a-SiO$_{2}$ with 4.1 F atoms/nm², etch step (*O)2SiF2 + HF(g) + HF(g) → (*O)SiF3 + *OH + HF(g) (HF breaking the Si-O back bond, with a second HF as the proton's relay; once the site has reacted with 1 HF), central Si with r(Si–F) = 1.56, 1.57 Å and r(Si–O) = 1.60, 1.60 Å before reaction, scissile bond 1.60 Å, A$_{cell}$ = 1.45 nm² | r²SCAN+rVV10 (remark: one patch of a glass that a learned potential made; one site of one small amorphous model; the surface is metastable, as it has a lower form; charges from the smooth valence density) | Bader charge of the reacting Si atom at the transition state 3.28 e | Bader charge of the reacting O atom at the transition state -1.56 e
4H-SiC(0001), with one H on each top Si atom, etch step (*C)3Si• + BCl3(g) → (*C)3SiCl + BCl2(g) (the dangling bond taking Cl from BCl3), 0.98 nm² cell | r²SCAN+rVV10 (remark: on the hexagonally stacked one of this polytype's two terraces; charges from the smooth valence density) | Bader charge of the reacting Si atom at the transition state 2.58 e | Bader charge of the reacting B atom at the transition state 1.60 e | Bader charge of the reacting Cl atom at the transition state -0.70 e
OH/NH-terminated β-Si$_{3}$N$_{4}$(0001) (6.0 OH/nm², 6.0 NH/nm²), etch step (*N)Si(OH)3 + H2O(g) → *NH + Si(OH)4(g) (H2O breaking the last Si-N back bond; once the site has reacted with 2 H2O), lateral cell size: 1.50 nm² | r²SCAN+rVV10 (remark: the reference surface relaxed to a lower form; the surface is metastable, as it has a lower form; charges from the smooth valence density) | Bader charge of the reacting Si atom at the transition state 3.19 e | Bader charge of the reacting N atom at the transition state -2.14 e | Bader charge of the reacting O atom at the transition state -1.38 e | Bader charge of the reacting H atom at the transition state 0.54 e
hydroxylated α-phase Al$_{2}$O$_{3}$(0001) at 15.3 bridging OH per nm², reaction O-SiH(NMe2)2* + H2O → O-SiH(NMe2)(OH)* + HNMe2 (co-reactant's ligand exchange; following O-H* + SiH(NMe2)3 → O-SiH(NMe2)2* + HNMe2; the grafted Si is bonded to one O of the surface), computational cell spanning 1.37 nm^2 | r²SCAN+rVV10 (remark: charges from the smooth valence density) | Bader charge on the reacting Si atom in the transition state 2.98 e | Bader charge on the reacting N atom in the transition state -1.42 e | Bader charge on the reacting O atom in the transition state -1.34 e | Bader charge on the reacting H atom in the transition state 0.56 e